Simulation summary

| Formula | Space group | Functional | F 2p electron count per atom (filled states) | Band center ε_2p − E_VBM of occupied F states [eV] |
|---|---|---|---|---|
| PbMgZnF6 | P-31c, No. 163 | r²SCAN | 5.8 | -3.02 |